First-principles data

According to DFT-r2SCAN, calcium tungstate (CaWO4) (space group I41/a) has an elastic stiffness constant C16 of -18.5 GPa. At the DFT-r2SCAN level, Sr3Ca4Sn4 (space group Immm) shows an elastic stiffness constant C11 of 68.2 GPa, an elastic stiffness constant C12 of 26.1 GPa, an elastic stiffness constant C13 of 11.0 GPa, an elastic stiffness constant C22 of 40.5 GPa, an elastic stiffness constant C23 of 19.3 GPa and an elastic stiffness constant C33 of 71.3 GPa. At the DFT-r2SCAN level, Sc4GeAsSe2 (space group P2/m) shows an elastic stiffness constant C11 of 159 GPa, an elastic stiffness constant C12 of 44.9 GPa, an elastic stiffness constant C13 of 52.5 GPa, an elastic stiffness constant C22 of 158 GPa, an elastic stiffness constant C23 of 53.1 GPa and an elastic stiffness constant C33 of 146 GPa. At the DFT-r2SCAN level, La2Zn3Ge6 (space group Cmcm) shows an elastic stiffness constant C44 of 59.1 GPa, an elastic stiffness constant C55 of 42.8 GPa and an elastic stiffness constant C66 of 57.1 GPa. According to DFT-r2SCAN, Nd5As2O10Cl (space group C2/m) has an elastic stiffness constant C11 of 225 GPa, an elastic stiffness constant C12 of 85.6 GPa, an elastic stiffness constant C13 of 72.2 GPa, an elastic stiffness constant C22 of 189 GPa, an elastic stiffness constant C23 of 43.0 GPa and an elastic stiffness constant C33 of 137 GPa. At the DFT-r2SCAN level, ZrAuZn (space group P63/mmc) shows an elastic stiffness constant C11 of 254 GPa, an elastic stiffness constant C12 of 97.4 GPa, an elastic stiffness constant C13 of 86.5 GPa, an elastic stiffness constant C33 of 172 GPa and an elastic stiffness constant C44 of 30.9 GPa. At the DFT-r2SCAN level, CrNb2Te4 (space group C2/m) shows an elastic stiffness constant C44 of 43.0 GPa, an elastic stiffness constant C55 of 27.8 GPa, an elastic stiffness constant C66 of 27.6 GPa, an elastic stiffness constant C15 of -10.3 GPa, an elastic stiffness constant C25 of 13.0 GPa and an elastic stiffness constant C35 of -0.2 GPa. According to DFT-r2SCAN, CaSc2HfO6 (space group R3) has an elastic stiffness constant C11 of 302 GPa, an elastic stiffness constant C12 of 145 GPa, an elastic stiffness constant C13 of 98.6 GPa, an elastic stiffness constant C33 of 227 GPa, an elastic stiffness constant C44 of 75.6 GPa and an elastic stiffness constant C14 of 10.6 GPa. At the r²SCAN+rVV10 level, Mg2ZnTe3 (space group Cc) shows an elastic stiffness constant C44 of 14.4 GPa, an elastic stiffness constant C55 of 13.8 GPa, an elastic stiffness constant C66 of 18.1 GPa, an elastic stiffness constant C15 of 6.3 GPa, an elastic stiffness constant C25 of -5.6 GPa and an elastic stiffness constant C35 of -0.1 GPa. According to r²SCAN+rVV10, AuBiSb2 (space group C2/m) has an elastic stiffness constant C11 of 161 GPa, an elastic stiffness constant C12 of 37.1 GPa, an elastic stiffness constant C13 of 37.3 GPa, an elastic stiffness constant C22 of 86.7 GPa, an elastic stiffness constant C23 of 63.1 GPa and an elastic stiffness constant C33 of 75.4 GPa. According to r²SCAN+rVV10, Ba2(ClO2)4·7H2O (space group C2/c) has an elastic stiffness constant C44 of 15.5 GPa, an elastic stiffness constant C55 of 17.3 GPa, an elastic stiffness constant C66 of 16.5 GPa, an elastic stiffness constant C15 of -2.0 GPa, an elastic stiffness constant C25 of -2.0 GPa and an elastic stiffness constant C35 of -0.6 GPa. At the DFT-r2SCAN level, TbMoO4F (space group P21/c) shows an elastic stiffness constant C11 of 146 GPa, an elastic stiffness constant C12 of 68.5 GPa, an elastic stiffness constant C13 of 63.5 GPa, an elastic stiffness constant C22 of 145 GPa, an elastic stiffness constant C23 of 58.0 GPa and an elastic stiffness constant C33 of 158 GPa. According to r²SCAN+U, La2MnFeO6 (space group P-1) has an elastic stiffness constant C24 of -1.0 GPa, an elastic stiffness constant C25 of -2.6 GPa, an elastic stiffness constant C26 of -15.8 GPa, an elastic stiffness constant C34 of -6.1 GPa, an elastic stiffness constant C35 of -2.1 GPa and an elastic stiffness constant C36 of -12.0 GPa. According to r²SCAN+rVV10, CoPdSe4 (space group P2/m) has an elastic stiffness constant C11 of 69.2 GPa, an elastic stiffness constant C12 of 38.4 GPa, an elastic stiffness constant C13 of 45.5 GPa, an elastic stiffness constant C22 of 153 GPa, an elastic stiffness constant C23 of 55.9 GPa and an elastic stiffness constant C33 of 179 GPa. At the DFT-r2SCAN level, Ca3Zn3Ga (space group C2/m) shows an elastic stiffness constant C46 of 2.1 GPa. According to r²SCAN+U, BaCr2O4 (space group Pmmn) has an elastic stiffness constant C44 of 35.7 GPa, an elastic stiffness constant C55 of 84.5 GPa and an elastic stiffness constant C66 of 15.2 GPa. At the DFT-r2SCAN level, MgPd5As (space group P4/mmm) shows an elastic stiffness constant C11 of 207 GPa, an elastic stiffness constant C12 of 130 GPa, an elastic stiffness constant C13 of 116 GPa, an elastic stiffness constant C33 of 210 GPa, an elastic stiffness constant C44 of 66.1 GPa and an elastic stiffness constant C66 of 81.6 GPa. At the DFT-r2SCAN level, BaZn2Si2 (space group I4/mmm) shows an elastic stiffness constant C11 of 121 GPa, an elastic stiffness constant C12 of 36.8 GPa, an elastic stiffness constant C13 of 43.2 GPa, an elastic stiffness constant C33 of 122 GPa, an elastic stiffness constant C44 of 61.5 GPa and an elastic stiffness constant C66 of 52.0 GPa. According to r²SCAN+rVV10, C26H32Cl2N4NiO2 (space group P-1) has an elastic stiffness constant C44 of 10.3 GPa, an elastic stiffness constant C55 of 8.5 GPa, an elastic stiffness constant C66 of 7.1 GPa, an elastic stiffness constant C14 of 2.3 GPa, an elastic stiffness constant C15 of 3.3 GPa and an elastic stiffness constant C16 of 4.5 GPa. At the DFT-r2SCAN level, CaRhIr2B2 (space group Cmmm) shows an elastic stiffness constant C44 of 116 GPa, an elastic stiffness constant C55 of 128 GPa and an elastic stiffness constant C66 of 118 GPa. At the DFT-r2SCAN level, La3Co2Zn2 (space group C2/m) shows an elastic stiffness constant C44 of 25.5 GPa, an elastic stiffness constant C55 of 18.8 GPa, an elastic stiffness constant C66 of 7.8 GPa, an elastic stiffness constant C15 of 5.1 GPa, an elastic stiffness constant C25 of 4.4 GPa and an elastic stiffness constant C35 of 8.2 GPa. According to DFT-r2SCAN, TiZnGa2 (space group P4/mmm) has an elastic stiffness constant C11 of 224 GPa, an elastic stiffness constant C12 of 60.5 GPa, an elastic stiffness constant C13 of 64.5 GPa, an elastic stiffness constant C33 of 229 GPa, an elastic stiffness constant C44 of 70.9 GPa and an elastic stiffness constant C66 of 83.7 GPa. According to r²SCAN+rVV10, Ba2ScP2 (space group Ibam) has an elastic stiffness constant C11 of 60.9 GPa, an elastic stiffness constant C12 of 39.9 GPa, an elastic stiffness constant C13 of 32.4 GPa, an elastic stiffness constant C22 of 84.1 GPa, an elastic stiffness constant C23 of 21.8 GPa and an elastic stiffness constant C33 of 85.1 GPa. At the r²SCAN+rVV10 level, antimony trichloride (SbCl3) (space group Pnma) shows an elastic stiffness constant C11 of 14.1 GPa, an elastic stiffness constant C12 of 7.9 GPa, an elastic stiffness constant C13 of 9.4 GPa, an elastic stiffness constant C22 of 23.0 GPa, an elastic stiffness constant C23 of 4.4 GPa and an elastic stiffness constant C33 of 18.1 GPa.